{"formula": "LaCp3 adsorbed on α-cristobalite SiO2(101) with 4.9 single silanols per nm²", "case": "coverage 0.61 per nm², intact", "xc": "r2SCAN+rVV10", "shortest La-O bond length between adsorbate and surface [angstrom]": 2.64, "largest Δd(La-C) on adsorption [angstrom]": 0.070, "maximum change in C–C bond length upon adsorption [angstrom]": 0.014}